r2SCAN+SOC run on Ag6Y2Ca (P6/mmm), (10-10) facet, 21.0 Å thin film finished: computed band gap Eg = 0.00 eV
GGA-PBEsol run on ZrYGe (P4/nmm), (1 0 0) facet, 8.3 Å thin film finished: computed band gap Eg = 0.00 eV
DFT-LDA run on BaMgIn2Ga2 (P-3m1) finished: computed band gap Eg = 0.00 eV
GGA-PBEsol run on AlCu2Ba, slab model of the (11-20) surface, thickness t ≈ 13 Å (ordered-cell indices), Ca substitution at the outermost Ba sites finished: computed band gap Eg = 0.00 eV